Simulation summary

* ZnSeO3 (Pnma, #62), holes: r²SCAN + SOC maximum S²σ/τ at 300 K 14 ×10¹⁰ W/(m K² s), maximum S²σ/τ at 600 K 32 ×10¹⁰ W/(m K² s), maximum S²σ/τ at 900 K 40 ×10¹⁰ W/(m K² s)
* ZnWN2 (P6_3/mmc, #194), at 600 K: r2SCAN κ_L 7.1 W m-1 K-1, κ_L (isotopically pure) 7.2 W m-1 K-1, κ_L at 100 nm grain size 6.3 W m-1 K-1, thermal diffusivity of the lattice 1.8 mm²/s, volumetric heat capacity at constant volume 3.89 MJ/(m³ K), heat-capacity-weighted mean anharmonic linewidth relative to frequency (%) 3.2
* GeO2 (I-4m2, #119): r2SCAN highest linear electro-optical (Pockels) coefficient 2.03 pm/V, max. electro-optic FOM (n³r) 8.02 pm/V, largest electro-optic n³r normalised to the permittivity along the field 1.75 pm/V
* AgHg2InSe4 (Cm), holes: r²SCAN + SOC (remark: The undoped crystal's own electrons and holes change the coefficient by 10 μV/K or more up to 10¹⁹ per cm³ at 300 K, up to 10²⁰ at 600 K and up to 10²⁰ at 900 K, and the second set's often at heavier doping and lower temperature too. Those values, of which some even have their sign reversed, hang on the gap, and on giving electrons and holes the same relaxation time. r2SCAN usually makes a gap too narrow. HSE06 gives these bands a gap of 0.23 eV) absolute Seebeck coefficient S(T = 900 K) at doping level N = 1e+18 cm⁻³ -40 μV K⁻¹, absolute Seebeck coefficient S(T = 900 K) at doping level N = 1e+19 cm⁻³ -22 μV K⁻¹, absolute Seebeck coefficient S(T = 900 K) at doping level N = 1e+20 cm⁻³ 119 μV K⁻¹, absolute Seebeck coefficient S(T = 900 K) at doping level N = 1e+21 cm⁻³ 92 μV K⁻¹
* Hg2Zn2OF6 (Fd-3m): r2SCAN electron polaron coupling constant α 2.22, electron polaron stabilization energy 93 meV, electron polaron mass 0.56 m_e, Fröhlich electron-phonon coupling parameter for holes 6.43, average longitudinal optical (LO) phonon energy 41 meV
* Mn2AlCr3S8 (R-3m, #166): r2SCAN vibrational free energy F_vib at T = 50 K 46 meV atom⁻¹, vibrational free energy F_vib at T = 100 K 44 meV atom⁻¹, vibrational free energy F_vib at T = 200 K 33 meV atom⁻¹, vibrational free energy F_vib at T = 298 K 13 meV atom⁻¹, vibrational free energy F_vib at T = 600 K -91 meV atom⁻¹, vibrational free energy F_vib at T = 1000 K -286 meV atom⁻¹
* Mo2CoB2 (Immm, #71): r2SCAN mean linear expansion coefficient α at 1000 K 7.4 ppm/°C, mean linear expansion coefficient α at 1300 K 7.6 ppm/°C
* YNi6Ge4 (P-6m2, #187): r2SCAN electron-phonon resistivity at 300 K 37 micro-ohm cm
* AgZnInTe3 (Cm, #8), holes: r²SCAN + SOC (remark: The undoped crystal's own electrons and holes change the coefficient by 10 μV/K or more up to 10¹⁸ per cm³ at 600 K and up to 10¹⁹ at 900 K, and the second set's often at heavier doping and lower temperature too. Those values hang on the gap, and on giving electrons and holes the same relaxation time. r2SCAN usually makes a gap too narrow. HSE06 gives these bands a gap of 0.87 eV) absolute Seebeck coefficient S(T = 300 K) at doping level N = 1e+18 cm⁻³ 406 μV K⁻¹, absolute Seebeck coefficient S(T = 300 K) at doping level N = 1e+19 cm⁻³ 228 μV K⁻¹, absolute Seebeck coefficient S(T = 300 K) at doping level N = 1e+20 cm⁻³ 107 μV K⁻¹, absolute Seebeck coefficient S(T = 300 K) at doping level N = 1e+21 cm⁻³ 26 μV K⁻¹
* Sc5SiSe4 (I4/m, #87): r2SCAN electron-phonon resistivity at 300 K 28 micro-ohm cm
* Sr2GaNbO6 (I4/m, #87): r2SCAN volume per atom 12 Å³ per atom
* ScCrN2 (R-3m, #166): r2SCAN theoretical electronic band gap 1.4 eV